DFT results

Task: estimate the DFT-r2SCAN result for an N vacancy near the interface of SiO2 on Si3N4 (4.6 Å into the amorphous Si3N4 from interface 1, at a site bonded to 3 Si) (remark: one site in one model; one charge is only metastable; the glass itself may hold the carrier; not converged with the cell's size; the same calculation in HSE06 missed its lab check).
Answer: -2/-3 CTL referenced to the VBM of amorphous Si3N4 3.61 eV

Q: What does DFT-HSE06 give for V_N near the interfaces of Si3N4 on polar-terminated GaN (1.5 Å into the amorphous Si3N4 from interface 1, the Ga face, (0001), of GaN against Si3N4, at a site bonded to 1 Ga + 2 Si) (remark: one site in one model; a metastable level; the defect moves or rebonds away from this site; this method missed its lab check)?
A: The 0/-1 CTL referenced to the VBM of amorphous Si3N4 is 1.55 eV and the E_C − E_t (0/-1, a-Si3N4) is 2.90 eV.